Calculated properties

Within HSE06 (partly with r2SCAN force constants) + Boltzmann transport (3- and 4-phonon and isotope scattering), ZnInGaO4 in R3m, #160 (ordered atomic arrangement assumed, at 300 K in the relaxation time approximation) (remark: the real, disordered material conducts heat much less well) is found to have a frequency at which the cumulative κL reaches 10% of its total of 0.47 THz, a frequency at which the cumulative κL reaches 50% of its total of 1.9 THz and a frequency at which the cumulative κL reaches 90% of its total of 5.0 THz.